Calculated properties

| Formula | Symmetry | System | Functional | Remark | me* [m_0] | observed |
|---|---|---|---|---|---|---|
| YAl3N4 (yttrium aluminum nitride) | C2/m, No. 12 | fixed YSc3N4 cell | GGA-PBEsol | - | 0.16 | - |
| monoclinic NaOH | P2_1/m, No. 11 | biaxial ε∥ = -2%, (001) plane | GGA-PBEsol | - | 0.47 | - |
| InAlN2 | Cm | - | RPBE | - | 0.15 | - |
| ordered In0.25Ga0.75Se0.5S0.5 | P3m1, No. 156 | uniaxially strained by +2% along [11-20] | PBE+D3(BJ) | - | 0.13 | - |
| ordered Sc0.4In0.2Al0.4N | C2/m, No. 12 | biaxial ε∥ = +1%, (010) plane | GGA-PBE | - | 0.55 | - |
| ordered Mg0.2Zn0.8Se0.6Te0.4 | R3m, No. 160 | fixed MgCd4Se3Te2 cell | PW91 | doubtful: the gap is so narrow that the bands may be inverted | 0.06 | - |
| ordered W0.5Mo0.5Se0.75Te1.25 | P3m1, No. 156 | - | rev-vdW-DF2 | - | 0.46 | - |
| SrPbTiSnO6 | Pmmm, No. 47 | at p = 2.5 GPa | r²SCAN | doubtful | 1.16 | - |
| clausthalite (PbSe) | - | biaxial ε∥ = +0.8%, (001) plane | PW91 | - | 0.13 | unstrained PbSe (NaCl type, Fm-3m): electron mass = 0.3 m_e (300 K, density-of-states) |
| ordered CdS0.5Se0.5 | R3m, No. 160 | - | LDA | - | 0.06 | - |
| Cs2PbSnI6 (cesium lead tin iodide) | Pmc2_1, No. 26 | +1.5% equibiaxial strain in (001), other strain components zero | LDA | - | 0.47 | - |
| Mg2TiSiO6 | Cm, No. 8 | - | AM05 | - | 1.68 | - |
| Sr3CdF8 (strontium cadmium fluoride) | Pm-3m, No. 221 | - | GLLB-SC | - | 0.87 | - |
| Cu2Se | Pn-3m | - | WC | - | 0.32 | - |
| Rb2AgSbCl6 | Fm-3m, No. 225 | biaxial ε∥ = -2.4%, (111) plane | r²SCAN | - | 0.36 | - |
| Pb4SnSe3Te2 | Cm, No. 8 | - | PW91 | doubtful | 0.12 | - |